{"formula": "Na2TiO2F", "sg": "C2/m", "xc": "r2SCAN+U", "DOS effective mass m_d* of the conduction band [mₑ]": 3.4, "conduction-band effective DOS at 300 K [per cm³]": 1.6e+20, "energy separation to the next conduction band of the same spin [eV]": 0.10, "hole mass [mₑ]": 9.0, "valence band DOS mass [mₑ]": 12, "effective density of states at the valence band edge at 300 K [per cm³]": 1e+21}
{"formula": "Pb4MgSe5", "sg": "R-3m, #166", "xc": "r2SCAN+rVV10", "DOS effective mass m_d* of the conduction band [mₑ]": 0.72, "conduction-band effective DOS at 300 K [per cm³]": 1.5e+19, "energy distance from the lowest conduction band to the next [eV]": 1.09, "hole mass [mₑ]": 0.18, "valence band DOS mass [mₑ]": 0.17, "effective density of states at the valence band edge at 300 K [per cm³]": 1.7e+18}
{"formula": "RbPbTmCl6", "sg": "P312, #149", "xc": "r2SCAN+rVV10", "DOS effective mass m_d* of the conduction band [mₑ]": 2.3, "conduction-band effective DOS at 300 K [per cm³]": 8.9e+19, "energy distance from the lowest conduction band to the next [eV]": 0.41, "hole mass [mₑ]": 8.6, "valence band DOS mass [mₑ]": 8.2, "effective density of states at the valence band edge at 300 K [per cm³]": 5.9e+20}
{"formula": "RbCoBr4", "sg": "I41/amd", "xc": "r2SCAN+U+rVV10", "DOS effective mass m_d* of the conduction band [mₑ]": 12, "conduction-band effective DOS at 300 K [per cm³]": 1e+21, "energy separation to the next conduction band of the same spin [eV]": 0.16, "hole mass [mₑ]": 5.2, "valence band DOS mass [mₑ]": 7.1, "effective density of states at the valence band edge at 300 K [per cm³]": 4.8e+20}